First-principles data

When the ScMgAl2(211) surface (space group P4/mmm) is calculated with r2SCAN, the work function is 3.77 eV.

When the LaPd3O4(111) surface (space group Pm-3n) is calculated with r2SCAN, the work function is 3.74 eV.

When the MgTi3N(111) surface (space group Pm-3m) is calculated with r2SCAN, the work function is 4.47 eV.

When the Ti3N2(11-23) surface (space group R-3c) is calculated with r2SCAN, the work function is 3.92 eV.

In experiments on Dy (P63/mmc), the work function is 3.2 eV. We ran r2SCAN on the α-Dy(0001) surface and found that its work function is 3.30 eV.

We ran r2SCAN on the La2Cu2Ag(061) surface (space group Cmmm) and found that its work function is 3.05 eV.

We ran r2SCAN on the Er2Au(210) surface (space group Pnma) and found that its work function is 3.53 eV.

We ran r2SCAN on the MnCoB3(151) surface (space group Cmcm) and found that its work function is 4.78 eV.

We ran r2SCAN on the Sc2Zr3N4(40-1) surface (space group C2/m) and found that its work function is 2.65 eV.

We ran r2SCAN+rVV10 on the (101) surface of Tl2Cu2SnTe4 (space group Ibam) and found that its work function is 4.91 eV.

When the C11b Ti2Pd(110) surface is calculated with r2SCAN, the work function is 4.08 eV.

When the Ti2MoPd(110) surface (space group P4/mmm) is calculated with r2SCAN+rVV10, the work function is 4.41 eV.